First-principles data

WC(101̄0) (P6̄m2) on top of CaIn₂P₂(0001) (P6₃/mmc) was studied in r²SCAN+rVV10 (remark: this method failed a lab check: work of separation), where its work of separation equals 2.39 J/m².
YP(100) (Fm3̄m) on top of CdTe(100) (F4̄3m) was studied in r²SCAN+rVV10, where its shortest distance across equals 2.55 Å and its interface dipole equals -0.659 eV.